barium gallium antimonide (Ba2GaSb2) (No. 12) / r2SCAN+rVV10 / mean interband ε2 from 800 to 2500 nm: 6.3
La-Zn-In compound La6Zn5In (No. 65) / r²SCAN / nearest neighbours (La–Zn): 3.21 Å / nearest neighbours (La–In): 3.34 Å
V4CAs2N (No. 164) / r²SCAN / mean Bader basin volume (V): 8.8 Å³ / mean Bader basin volume (C): 11.3 Å³ / mean Bader basin volume (As): 19.0 Å³ / mean Bader basin volume (N): 10.4 Å³
strontium indium silicide (Sr4InSi) (No. 15) / r²SCAN / nearest neighbours (Sr–Si): 3.16 Å / nearest neighbours (Sr–In): 3.49 Å